First-principles data

The reaction N-H* + SiPh(OMe)3 → N-SiPh(OMe)2* + MeOH (SiPh(OMe)3 = trimethoxy(phenyl)silane) on amorphous Si<sub>3</sub>N<sub>4</sub> film surface with NH<sub>2</sub> and NH site densities of 4.3 and 4.3 nm⁻², respectively (lateral cell area: 1.16 nm²) was studied in r²SCAN+rVV10 (remark: this method missed its lab check on barriers; its edge-sharing tetrahedra may be unusually reactive; one patch of a glass that a learned potential made; the slab has a lower form), where its apparent barrier (transition state vs. separated reactants) equals 0.33 eV.

The etch step (*CH2)SiF2(CH3) + HF(g) + NH3(g) → *CH3 + NH3(g) + SiF3(CH3)(g) (HF breaking the last Si-C back bond, with NH3 as the proton's relay) on OH-terminated SiO<sub>2</sub>(101) (α-cristobalite, single silanols, 4.9 OH nm⁻²) (periodic slab with a lateral area of 1.63 nm²) was studied in HSE06-D3(BJ)//r²SCAN+rVV10 (remark: r2SCAN+rVV10 missed its lab check on barriers; a higher saddle may lie on the way; the saddle covers only a later part of the step), where its E(TS) − E(separated reactants) equals 0.14 eV.